Computed values

- ordered In₀.₂₅Al₀.₇₅Sb₀.₅As₀.₅ [Cm], +0.8% biaxial strain parallel to (010): r2SCAN+D4 volume 27.4 Å³/atom